[r2SCAN] RbSrCl3 (No. 148): electronic permittivity by r2SCAN = 2.32
[r2SCAN] HgSc2F6 (No. 227): electronic permittivity by r2SCAN = 2.54
[r2SCAN] BeWO4N2 (No. 186): electronic permittivity by r2SCAN = 2.65
[r2SCAN] In2SeS2 (No. 109): electronic permittivity by r2SCAN = 4.66
[r2SCAN] ZnAlMoO4 (R3m): electronic permittivity by r2SCAN = 4.90
[r2SCAN] Ba8O(O2)7 (No. 107): electronic permittivity by r2SCAN = 3.42
[r2SCAN] BaMg2Sb2 (No. 164): electronic permittivity by r2SCAN = 8.78
[r2SCAN] HfGe2MoTe3O2F16 (C2): electronic permittivity by r2SCAN = 3.20
[r2SCAN] Cs2K5SbTe2 (No. 139): electronic permittivity by r2SCAN = 4.34
[r2SCAN] ordered Ga0.25Al0.75GeAsO6 (No. 25): electronic permittivity by r2SCAN = 3.88
[r2SCAN] BiCuRuS4 (P21): electronic permittivity by r2SCAN = 15.94
[r2SCAN] AgCuBeSiTe4 (No. 82): electronic permittivity by r2SCAN = 9.82
[r2SCAN] MgAl2SiC3 (No. 31): electronic permittivity by r2SCAN = 7.27
[r2SCAN] ordered AlSb0.5As0.5 (No. 115): electronic permittivity by r2SCAN = 9.35
[r2SCAN] HgZn2Si3As6 (No. 33): electronic permittivity by r2SCAN = 11.82
[r2SCAN] Ba4W3TeO16 (No. 81): electronic permittivity by r2SCAN = 3.26
[r2SCAN] (CO2)2(SO3) (P21): electronic permittivity by r2SCAN = 2.14
[r2SCAN] Cd6Zn(SH)S6Cl (No. 31): electronic permittivity by r2SCAN = 4.95
[r2SCAN] Zn3Al2Sn3N8 (No. 7): electronic permittivity by r2SCAN = 6.08
[r2SCAN] Dy2S3 (Pnma): electronic permittivity by r2SCAN = 7.24 [expt.: Dy2S3 (γ, Th3P4-defect structure, I-43d): electronic permittivity = 7.8]
[r2SCAN] reidite (ZrSiO4) (I41/a): electronic permittivity by r2SCAN = 4.23 [expt.: ZrSiO4 (phase not stated): electronic permittivity = 3.8 (refractive index squared)]
[r2SCAN] tristrontium aluminate (No. 139): electronic permittivity by r2SCAN = 3.41
[r2SCAN] zinc tantalate (No. 150): electronic permittivity by r2SCAN = 4.88
[r2SCAN] K2Cu2ThS4 (No. 12): electronic permittivity by r2SCAN = 5.33
[r2SCAN] Sr2LaN2Cl (No. 164): electronic permittivity by r2SCAN = 5.47
[r2SCAN] gallium(III) sulfide (No. 44): electronic permittivity by r2SCAN = 3.77 [expt.: Ga2S3 (γ, F-43m): electronic permittivity = 5.8 (298 K, infrared reflectivity)]
[r2SCAN] HfZrRu4Si2 (P4/mmm): electronic permittivity by r2SCAN = 26.96
[r2SCAN] Zn8Al8BiAs7S8 (R3m): electronic permittivity by r2SCAN = 7.03
[r2SCAN] Sr3SnSe3S (No. 160): electronic permittivity by r2SCAN = 7.55
[r2SCAN] NaCaSbO4 (Pbcn): electronic permittivity by r2SCAN = 3.15
[r2SCAN] GeSi2O6 (No. 5): electronic permittivity by r2SCAN = 2.55
[r2SCAN] AgIn3As2Se2 (No. 115): electronic permittivity by r2SCAN = 11.59